DFT results

* hexagonal CsZnAs (cesium zinc arsenide) in No. 187: PBEsol+D3(BJ) electron band mass 0.07 m0
* monoclinic CaGaAlSe2S2 in No. 4: LDA electron band mass 0.46 m0
* hexagonal LiAgSe (lithium silver selenide) in No. 194: r2SCAN electron band mass 0.06 m0
* rhombohedral Ga6ScAlO12 (gallium scandium aluminum oxide) in No. 148: r2SCAN electron band mass 0.30 m0
* monoclinic Sr2Ca4TeSe4S in No. 5: rev-vdW-DF2 (remark: doubtful) electron band mass 0.38 m0
* orthorhombic ordered PbS0.25Se0.5Te0.25 in No. 65: TASK electron band mass 0.17 m0
* trigonal TlGeSbCl6 in No. 149: revTPSS electron band mass 0.57 m0
* SnBiO2Br in I4mm: rev-vdW-DF2 electron band mass 0.28 m0
* triclinic ordered In0.25Ga0.25Al0.5As0.25P0.25Sb0.5 in No. 1: SCAN+rVV10 (remark: doubtful) electron band mass 0.15 m0
* monoclinic Ba2CN2I2 in No. 12: vdW-DF-C09 electron band mass 0.88 m0
* rhombohedral ordered K2S0.5Te0.5 in No. 166: r2SCAN electron band mass 0.34 m0
* tetragonal BeZnS2 (beryllium zinc sulfide) in No. 115: GLLB-SC electron band mass 0.45 m0
* orthorhombic AuAlS2 (gold aluminum sulfide) in No. 49: r²SCAN+rVV10 electron band mass 0.34 m0
* orthorhombic B5N3PAs in No. 44: GFN1-xTB (tight binding) electron band mass 0.87 m0
* monoclinic Lu2NbBiO8 (lutetium niobium bismuth oxide) in No. 5: PBEsol electron band mass 1.16 m0
* rhombohedral CsRbK2MgAs2 in No. 160: HSE06 electron band mass 0.25 m0